Pt4MoNb (Pmmm) | TASK | computed band gap 0.0 eV
ordered InSe0.5S0.5 (P3m1), As on the Se site (AsSe) (site 2 of 3), substituted fraction x = 1/9 | r2SCAN+D3(BJ) | substitution energy 1.9 eV
BiBr (bismuth monobromide) (P-1), Se on the Bi site (SeBi) (site 3 of 4), substituted fraction x = 1/16 | r2SCAN+D3(BJ) | substitution energy 0.1 eV
Ti2In2O7 (C2/m), P on the O site (PO) (2-fold site), substituted fraction x = 1/21 | vdW-DF | computed gap between filled and empty levels 0.966 eV
MgHg4STe4 (I-4m2) | PBEsol | elastic constant C44 16.88 GPa | Poisson's ratio (Hill average) 0.365 | longitudinal speed of sound in a polycrystal 2.922 km/s | transverse speed of sound in a polycrystal 1.347 km/s | elastic Debye temperature 141.8 K
Ba4N2F (R-3m) | r2SCAN+rVV10 | density of states within about 0.4 eV of the Fermi level 0.256 states/eV per atom
ordered LuSe0.75S0.25 (Pm-3m), neutral vacant Lu site (VLu) (next to 6 Se), 32-atom host supercell, chemical potentials taken from the elemental phases | PET-OMat-S (machine-learned potential) | defect formation energy -0.6 eV
Ag2Mo2O7 (silver dimolybdate) (P-1), Hg on the Ag site (HgAg) (5-fold site), substituted fraction x = 1/8 | r2SCAN+rVV10 (remark: doubtful: it includes the strain energy of another functional's geometry) | substitution energy 0.7 eV
Ga2Zn6Mg (Immm), (010) slab, film thickness 3.7 Å | HSE06 | work function 3.8 eV
Al6Fe5 (C2/m), Co on the Fe site (CoFe) (8-fold site), substituted fraction x = 1/15 | PBEsol | lattice constant a 7.056 Å | lattice constant b 11.85 Å | lattice constant c 3.980 Å | mean distance from the doped site to its 8 nearest neighbours 2.425 Å | change in volume per atom -0.309 %
Rb3LaCl6 (C2/m) | PET-OMAD-S (machine-learned potential) (remark: without LO-TO splitting) | top optical phonon 225 cm⁻¹
Ru3Nb2Ca (P4/mmm), Mo on the Nb site (MoNb), substituted fraction x = 1/8 | HISS | density of states within about 0.4 eV of the Fermi level 0.547 states/eV per atom
Pt3S2Te3Se, free-standing 2D crystal | PBEsol | energy of mixing from Pt3S2Se4 and Pt3S2Te4 as such sheets 8.078 meV/atom
ZnNiPdBa (R3m) | SevenNet-0 (machine-learned potential) | energy of formation -0.4 eV per atom
Al4Au3AgS2Te6 (P1) | HSE06 | computed band gap 2.0 eV
CrNaRb2F6 (Fm-3m), (110) slab, film thickness 11.9 Å | PBEsol | ionization potential 4.3 eV
PdLaGeP (P4/nmm), (100) slab, film thickness 10.4 Å | vdW-DF-cx | computed band gap 0.0 eV
TlAgS (Pnma), (010) slab, film thickness 8.7 Å | PBEsol | surface energy 0.4 J/m²
HgCu2GeSSe3 (Cm) | PBEsol | lowest optical phonon at the zone centre (negative if imaginary) 36.07 cm⁻¹
MoV10 (C2/m), (001) slab, film thickness 11.2 Å | r2SCAN+SOC (remark: doubtful: it includes the strain energy of another functional's geometry) | surface energy 3.1 J/m²
In2Au4Ba3 (C2/m) | TM (remark: doubtful: it includes the strain energy of another functional's geometry) | energy of formation -0.5 eV per atom
AlCu2 (P-3m1), (11-20) slab, film thickness 8.2 Å | LDA (remark: doubtful: it includes the strain energy of another functional's geometry) | surface energy 1.6 J/m²
Ti2ScLiO6 (R3), Hf on the Ti site (HfTi) (6-fold site), substituted fraction x = 1/8 | HISS | computed widest gap near the Fermi level 5.845 eV | computed gap between filled and empty levels 5.845 eV
LaF3 (lanthanum fluoride) (P63/m), Sr on the La site (SrLa), substituted fraction x = 1/12 | HSE06 | computed widest gap near the Fermi level 9.787 eV | computed gap between filled and empty levels 0.000 eV [experiment: undoped LaF3 (P-3c1): band gap = 10.0 eV (approximate value)]